Calculated properties

Q: What does LAK on r2SCAN geometries give for an O atom (bonded to 4 Zn; 2.77 Å from the defect) at an O vacancy holding one H (charge -1; as H on metal; the missing O was bonded to 1 In and 3 Zn; nearest metals Zn at 1.3 Å, In at 2.0 Å, Zn at 2.1 Å, Zn at 2.3 Å and Zn at 3.1 Å) in amorphous ternary oxide containing indium and zinc in a mole ratio of 1 to 3 (remark: such values missed their lab check; a learned potential made the glass; it may ionize in a larger cell; metals trap two of the electrons, and in HSE06 such forms are almost never as stable as charge +1)?
A: The quadrupole coupling C_Q of ¹⁷O is -2.15 MHz.

Task: estimate the LAK on r2SCAN geometries result for an O atom (bonded to 2 In and 1 Ga; 2.68 Å from the defect) at interstitial H (charge -1; as H on metal; nearest metals Zn at 1.6 Å, In at 2.0 Å, In at 2.7 Å, Ga at 3.1 Å and In at 3.4 Å) in amorphous mixed oxide of indium, gallium and zinc in the atomic proportions 3:1:1 (remark: such values missed their lab check; a learned potential made the glass; usually not the lowest form at this charge).
Answer: quadrupole coupling C_Q of ¹⁷O 2.85 MHz

Task: estimate the HSE06 on r2SCAN geometries result for an O atom (bonded to 1 In, 1 Ga and 1 Zn; 3.02 Å from the defect) at interstitial H (charge -1; as H on metal; nearest metals Zn at 1.6 Å, In at 2.0 Å, Zn at 2.7 Å, Zn at 2.8 Å and Zn at 3.1 Å) in amorphous In-Ga-Zn oxide (In:Ga:Zn = 4:2:3) (remark: such values missed their lab check; a learned potential made the glass; usually not the lowest form at this charge; includes a lasting rearrangement of the glass).
Answer: quadrupole coupling C_Q of ¹⁷O 5.41 MHz

Task: estimate the HSE06 on r2SCAN geometries result for an O atom (bonded to 3 In and 1 Ga; 3.25 Å from the defect) at an O vacancy (charge +2; the missing O was bonded to 3 In; nearest metals In at 1.8 Å, In at 2.1 Å, In at 2.5 Å, In at 3.3 Å and Ga at 3.3 Å) in amorphous In-Ga oxide (In:Ga = 2:1) (remark: such values missed their lab check; a learned potential made the glass; includes a lasting rearrangement of the glass).
Answer: quadrupole coupling C_Q of ¹⁷O -1.84 MHz

Q: What does HSE06 on r2SCAN geometries give for an O atom (bonded to 3 Ga and 1 Zn; 3.96 Å from the defect) at an O vacancy holding one H (charge +1; as H on metal; the missing O was bonded to 3 Ga; nearest metals Ga at 1.9 Å, Ga at 2.0 Å, Ga at 2.3 Å, Ga at 3.4 Å and Ga at 3.4 Å) in amorphous ternary oxide containing gallium and zinc in a mole ratio of 5 to 1 (remark: such values missed their lab check; a learned potential made the glass)?
A: The quadrupole coupling C_Q of ¹⁷O is 4.35 MHz.

Task: estimate the LAK on r2SCAN geometries result for an O atom (bonded to 1 Ga and 3 Zn; 2.57 Å from the defect) at an O vacancy (charge 0; the missing O was bonded to 1 In, 1 Ga and 2 Zn; nearest metals Zn at 1.6 Å, Zn at 1.7 Å, In at 2.2 Å, Ga at 2.4 Å and Zn at 2.8 Å) in amorphous In-Ga-Zn oxide (In:Ga:Zn = 1:3:6) (remark: such values missed their lab check; a learned potential made the glass; the sign means little, as η is near 1).
Answer: quadrupole coupling C_Q of ¹⁷O -2.32 MHz

Task: estimate the r2SCAN result for an O atom (bonded to 1 In, 1 Ga and 1 Zn at 1.86 to 2.07 Å) in amorphous mixed oxide of indium, gallium and zinc in the atomic proportions 1:1:2 (pristine, quenched model 7) (remark: such values missed their lab check; a learned potential made the glass).
Answer: quadrupole coupling C_Q of ¹⁷O 3.25 MHz and field-gradient asymmetry η 0.84

Task: estimate the r2SCAN result for an O atom (bonded to 1 In and 3 Ga; 3.86 Å from the defect) at interstitial H (charge -1; as a hydroxyl; nearest metals Ga at 2.5 Å, Ga at 2.5 Å, Ga at 2.8 Å, In at 2.8 Å and In at 3.0 Å) in amorphous mixed oxide of indium, gallium and zinc in the atomic proportions 1:2:1 (remark: such values missed their lab check; a learned potential made the glass; it may ionize in a larger cell; metals trap two of the electrons, and in HSE06 such forms are almost never as stable as charge +1; includes a lasting rearrangement of the glass; the sign means little, as η is near 1).
Answer: quadrupole coupling C_Q of ¹⁷O -1.41 MHz and field-gradient asymmetry η 0.90